Computed values

Compound  Symmetry  Functional  Result
orthorhombic TlRh2O4  Pnma, No. 62  DFT-r2SCAN  volumetric mass density 9.54 g/cm³; ΔE vs. competing phases 80 meV atom⁻¹; E_coh 4.29 eV atom⁻¹; DOS(E_F) 0.29 per eV per atom
NbSeS  Pnma  r2SCAN+rVV10  volumetric mass density 5.34 g/cm³; ΔE vs. competing phases 12 meV atom⁻¹; E_coh 5.30 eV atom⁻¹; DOS(E_F) 0.42 per eV per atom
triclinic MgNiGa2(BO3)4  P-1, No. 2  DFT-r2SCAN  volumetric mass density 4.44 g/cm³; ΔE vs. competing phases 65 meV atom⁻¹; E_coh 5.75 eV atom⁻¹
orthorhombic Ba29MoO32  Cmmm, No. 65  DFT-r2SCAN  volumetric mass density 5.75 g/cm³; ΔE vs. competing phases 75 meV atom⁻¹; E_coh 5.20 eV atom⁻¹
PbHg10TcSe4S8  P1  r2SCAN+rVV10  volumetric mass density 8.32 g/cm³; E_coh 2.38 eV atom⁻¹
Mg4AlSbTe4  I-4  r2SCAN+rVV10  volumetric mass density 3.84 g/cm³; ΔE vs. competing phases 115 meV atom⁻¹; E_coh 3.14 eV atom⁻¹
NaBiS2  I41/amd  r2SCAN+rVV10  volumetric mass density 5.36 g/cm³; ΔE vs. competing phases 22 meV atom⁻¹; E_coh 3.32 eV atom⁻¹
hexagonal Zr6NiSb2  P-62m, No. 189  DFT-r2SCAN  volumetric mass density 7.34 g/cm³; ΔE vs. competing phases -46 meV atom⁻¹; E_coh 5.53 eV atom⁻¹; DOS(E_F) 0.73 per eV per atom